First-principles data

When TaCo (space group P4/mmm) is calculated with r2SCAN, the cell volume per atom is 13.8 Å³/atom.

We ran PET-OMat-S (machine-learned potential) on AgSbSe (space group Pnma, #62) (uniaxially strained by +0.8% along [001]) and found that its cell volume per atom is 30.2 Å³/atom.